alpha-WB (space group I41/amd) by DFT (r2SCAN) → line resistivity at 8 nm linewidth and 300 K (square cross-section, r2SCAN) 25.1 μΩ·cm
Li$_3$Ni$_4$TiO$_8$ (space group No. 12) by r2SCAN, for the best-conducting or the mean polarisation (remark: above a zero of ε1 at 0.64 eV that is too damped to count) → energy of the lowest-lying plasmon mode for the most conducting or the mean polarization 20.86 eV
YbNi$_4$P$_2$ (space group No. 136) by DFT (r2SCAN) → crystallographic density D$_x$ 8.89 g cm⁻³, E$_{compound}$ − E$_{competing}$ phases 0 meV/atom, E$_{coh}$ 4.73 eV/atom
Bi$_3$Se$_4$Br (space group No. 12) by Boltzmann equation in r2SCAN+rVV10 → relative coherence contribution to the lattice thermal conductivity at room temperature (BTE, r2SCAN) 15.19 %, highest-to-lowest directional ratio of lattice thermal conductivity κ$_l$ at room temperature obtained by solving the BTE with r2SCAN force constants 3.07, smallest eigenvalue of the κ$_L$ tensor at room temperature (r2SCAN-BTE) 0.46 W/m·K, mean relative phonon linewidth at room temperature (BTE, r2SCAN) 3.09 %, isotropic average of the lattice thermal conductivity tensor at room temperature (Boltzmann transport, r2SCAN meta-GGA) 0.84 W/m·K
Li$_3$InGe (space group No. 160) by r2SCAN+rVV10 → magnetic moment per atom 0.00 Bohr magnetons per atom
MgZnS2 (space group I-42d) by G0W0 with spin-orbit coupling → computed VBM–CBM gap 4.61 eV
Na$_2$Ni$_3$O$_5$ (space group No. 2) by r2SCAN+DMFT at 600 K with no U on the anions (remark: as a metal, which may be false) → DMFT reflectance at 633 nm 22 %, computed paramagnetic bandgap E$_g$ in the dynamical mean-field theory optics calculation 0.0 eV
Hf$_2$CuSi$_4$ (space group No. 63), (021)-oriented surface by DFT (r2SCAN) → E$_{vac}$ − E$_F$ 4.64 eV
Al5As3S3 (space group Pmm2) by G0W0@r2SCAN → hole complexity factor (G0W0) 4.4, G₀W₀ quasiparticle hole mass in the direction of smallest mass 0.16 m_0, assured hole complexity factor (G0W0) 4.4, assured valence-band density of states effective mass in the G0W0 approximation 1.05 m_0
Tb$_3$AlS$_6$ (space group No. 36) by r2SCAN+rVV10 (remark: 4f moments left out) → magnetic moment per atom 0.00 Bohr magnetons per atom
chalcopyrite CuGaS$_2$ (space group No. 122) by DFT (r2SCAN) → ε$_∞$ (r2SCAN) 7.42 [measured: electronic permittivity 6.15 (chalcopyrite)]
Rb$_3$Ag$_2$F$_6$ (space group No. 15) by DFT (r2SCAN) → formation energy -2.19 eV/atom